Computed values

formula, symmetry, functional, rms vibrational amplitude of Be in the a direction at 298 K [Å], root mean square displacement (RMSD) of Be along the crystallographic b axis at 298 K [Å], root-mean-square displacement of beryllium along the c axis at 298 K [Å], rms vibrational amplitude of Ge in the a direction at 298 K [Å], root mean square displacement (RMSD) of Ge along the crystallographic b axis at 298 K [Å], root-mean-square displacement of germanium along the c axis at 298 K [Å]
AsBeGeP, Cc, r²SCAN, 0.088, 0.088, 0.088, 0.075, 0.075, 0.074